Computed values

compound; symmetry; case; method; E_vac − EF [eV]
intermetallic Zr₆Zn₅In; Immm; (001) facet, 13.1 Å thick film; DFT (r2SCAN); 4.0
Ru₂CoNiGe₄ (ruthenium cobalt nickel germanide); Cm; (010) facet, 5.6 Å thick film; vdW-DF-cx; 4.7
intermetallic V₄NiGa; Cmmm; (100) facet, 5.9 Å thick film; hybrid DFT (HSE06); 4.4
Hf₃Zr₃AuSb₂ (hafnium zirconium gold antimonide); P6̄2m; (101̄0) facet, 20.0 Å thick film; EV93; 3.5
intermetallic WRu₆Al₅; Cmmm; (010) facet, 12.7 Å thick film; r2SCAN+SOC; 4.7
HfTiN (hafnium titanium nitride); C2/m; (001) facet, 14.5 Å thick film; DFT (r2SCAN); 3.9
Pt8PdCu2; C2/m; (100) surface, 13.4 Å film; DFT (PBEsol); 5.2
Zr₆N₅ (zirconium nitride); C2/m; (110) facet, 4.6 Å thick film; DFT (r2SCAN); 3.4
MgRu2Al3; P4/mmm; (110) surface, 8.7 Å film; HISS; 4.4
BaCu₂Si (barium copper silicide); P6₃/mmc; (101̄0) facet, 3.6 Å thick film; hybrid DFT (HSE06); 2.9
intermetallic NbRh; -; (001)-oriented film, roughly 11 angstroms thick; HISS; 4.4
intermetallic WPd₄Au; Pmmm; (110) facet, 9.1 Å thick film; DFT-LDA; 5.5